Computed values

Formula  Space group  Case  Method  Result
Ti₄Nb₂SnB₁₀S₂  P-6m2, #187  -  r²SCAN  ΔE vs. competing phases 45 meV/atom; density of states at the Fermi level 0.26 per eV per atom
AcO  P-3m1, #164  -  r2SCAN+rVV10  computed energy band gap 0.00 eV
BeGa₂Se₄  I-42m, #121  -  DD-r2SCANH with spin-orbit coupling  computed energy band gap 2.56 eV
BO  R-3m  (0001) surface  r2SCAN+rVV10  surface energy 0.12 J/m^2
KY₂ThSb₂Te₂  P6₃/mmc, #194  -  r2SCAN+rVV10  E_f -1.44 eV atom⁻¹
K₂AgSb  Cmcm, #63  -  DD-r2SCANH with spin-orbit coupling  DD-r²SCANH Eg(min. direct) − Eg(fundamental) 0.23 eV
Ti₂Ni₄Pd₅Al  P4/mmm, #123  -  LDA  net magnetic moment μ 0.00 μ_B/atom
HgSi6O12  Cmc21  -  HSE06  computed Eg (direct) 3.91 eV; computed band gap with SOC 3.77 eV
alpha-PdSn₂(110) slab  -  -  r²SCAN  E_vac − EF 4.36 eV
MnB₃  C2/m, #12  -  r²SCAN  surface energy weighted by Wulff facet area fractions 1.90 J/m^2; fractional area of the dominant set of symmetry-equivalent faces on the Wulff polyhedron 32 %; flatness of the equilibrium crystal habit 1.07; elongation of the equilibrium crystal shape 1.11; E_form (5 nm NP) -0.055 eV atom⁻¹
VP₂O₇  P2₁, #4  -  r2SCAN+U  computed Eg (direct) 1.11 eV
CsScS₂  R-3m, #166  -  r2SCAN+rVV10  ρ_calc 3.94 g/cm3; cohesive energy of the solid 4.80 eV atom⁻¹
Li₂Au₃  P4/m, #83  -  LDA  net magnetic moment μ 0.00 μ_B/atom
CsTa3S6  P63/mcm  -  r²SCAN  E_f -1.40 eV atom⁻¹
CoNi₃P₈  R-3, #148  -  r²SCAN  net magnetic moment μ 0.00 μ_B/atom
Hf₅Pb₂H₄(001) slab  I4/mmm, #139  -  r²SCAN  surface energy 0.12 J/m^2
Cu₂Ge₃O₈  C2/m, #12  -  r2SCAN+U+rVV10  maximum magnetic moment on an individual atom 0.73 Bohr magnetons; saturation magnetization 0.00 T; energy of the lowest non-ferromagnetic order relative to the ferromagnetic state -3 meV per magnetic atom
La4Ni2GaSi3BrF  R3m  -  r2SCAN+rVV10  E_f -1.35 eV atom⁻¹
infinite-layer LaNiO₂  -  -  r²SCAN  incompressibility 160 GPa
K₂Al₂Sb₂O₉  P-3c1, #165  -  r²SCAN  net magnetic moment μ 0.00 μ_B/atom
Cu₃Ga₂IrO₆  C2/m, #12  -  HSE06  computed energy band gap 2.32 eV
Na₄Au₂Se  I4/mmm, #139  -  r2SCAN+rVV10  cell volume per atom 22.8 Å^3/atom
BaSr4Ni  C2/c  -  r²SCAN  incompressibility 12 GPa
Nb4MoO13  Pm  -  r²SCAN  incompressibility 149 GPa